First-principles data

Compound	Symmetry	System	Functional	Remark	Result
alpha-SnO	P4/nmm	interstitial Cr	DD-RSH-CAM	this charge state isn't settled	closest chromium–oxygen distance, charge state +2 1.95 Å
ordered Hf0.5Zr0.5O2	Cmmm	Cr_Zr	DFT-HSE06	-	closest chromium–oxygen distance, charge state -1 2.04 Å; distance of the Cr atom from the lattice site, charge -1 0.01 Å; closest chromium–oxygen distance, charge state -2 2.13 Å; distance of the Cr atom from the lattice site, charge -2 0.00 Å